DFT results

## h-BN strained by (+1, 0)% with C replacing B at (-1,0) and (1,2) and N at (0,1) and (1,1), O replacing N at (-1,1) and Be replacing B at (-1,1)
r2SCAN Berry phase and orbital centroids results
Stark dipole: 15.2 D